[DFT-PBEsol] LiSr₂O₂I [R3̄m]: effective mass of electrons = 0.42 m0
[r2SCAN+D4+SOC] C6I6 [P21/c]: effective mass of electrons = 0.69 m0
[vdW-DF-cx] PSF3 [Pmn21], at 6 GPa: effective mass of electrons = 1.19 m0
[DFT-PBEsol] SrCaTi4O10 [P1], -2% biaxial strain in the (100) plane: effective mass of electrons = 1.13 m0
[rVV10] C₅H₃BrN₂Te₂ [P1], under 4 GPa pressure: effective mass of electrons = 0.21 m0
[DFT-r2SCAN] Ga₃AgAsPSe₂ [P1]: effective mass of electrons = 0.09 m0
[DFT-r2SCAN] BeMgSi₂P₄ [I4̄]: effective mass of electrons = 0.38 m0
[DFT-r2SCAN] Zn₂Mg₂HgSTe₄ [P1]: effective mass of electrons = 0.14 m0
[rVV10] CO₂ phase I, under 8 GPa pressure: effective mass of electrons = 1.06 m0
[rMGGAC] 4H-SiC, sheared by +3.6% between the [11̄00] and [0001] axes: effective mass of electrons = 0.35 m0; vs observed: unstrained SiC (4H, P63mc): electron mass = 0.36 m_e (300 K)
[DFT-PBEsol] CaLi₂GeSe₄ [I4̄2m]: effective mass of electrons = 0.36 m0
[DFT (LDA)] Mg₂Ba₂As₂O [I4/mmm]: effective mass of electrons = 0.15 m0
[r2SCAN+rVV10] Pt₂ZrSe₅Te [Cm] (remark: doubtful): effective mass of electrons = 0.57 m0
[DFT-r2SCAN] KTlC2O6 [R-3] (remark: doubtful): effective mass of electrons = 0.98 m0
[r2SCAN+rVV10] Mo₄SSe₃Te₄ [Cm], sheared by +1.2% between the [010] and [100] axes: effective mass of electrons = 0.63 m0
[DFT-r2SCAN] Sr3SiO [Pnma]: effective mass of electrons = 0.19 m0
[MS1] CrAgRb₂I₆ [P3̄m1]: effective mass of electrons = 1.16 m0
[DFT-PBEsol] ScBiO3 [Cc]: effective mass of electrons = 0.51 m0
[TM] Ba₃Sb₂P [P6̄2m]: effective mass of electrons = 0.17 m0
[AM05] TiZnCu₂S₄ [I4̄]: effective mass of electrons = 0.77 m0
[PBEsol+D3] ordered Al₀.₈Ga₀.₂As [I4̄] (remark: doubtful): effective mass of electrons = 0.31 m0
[DFT-PBEsol] GaInNa₂Se₄ [Amm2]: effective mass of electrons = 0.16 m0
[DFT-PBEsol] ordered In₀.₂₅Ga₀.₇₅N [R3m]: effective mass of electrons = 0.09 m0
[DFT-PBEsol] ordered Sc₀.₆₂₅Ga₀.₃₇₅N [C222] (remark: doubtful): effective mass of electrons = 0.38 m0